Compound & Space group & Case & Method & Remark & ²⁷Al isotropic hyperfine coupling constant [MHz] & ²⁷Al dipolar hyperfine coupling b (A$_{∥}$ = a$_{iso}$ + 2b) [MHz] \\
\hline
wurtzite AlN & - & $\mathrm{v_{N}}$–$\mathrm{Ge_{Al}}$, charge -1, spin 1/2, about Cs symmetry, nucleus: Al with 3 N at 1.92 to 1.96 Å, 2.77 Å from the atom with the most spin, mean of 2 alike & HSE & this charge is never the stable one; the isotropic part lacks core polarization & 312 & 18.0 \\
α-Al2O3 & R-3c & Ca on Al's site, charge +2, spin 3/2, about C3 symmetry, nucleus: Al with 6 O at 1.82 to 1.99 Å, 3.25 Å from the atom with the most spin, mean of 3 alike & PBEsol on HSE06 geometries & the ground state is unsure; the isotropic part lacks core polarization & -3.49 & 0.22 \\